DFT results

Q: What does r2SCANh give for Al₆P₃AsSb₂ (space group P3m1)?
A: The theoretical minimum direct band gap is 1.479 eV.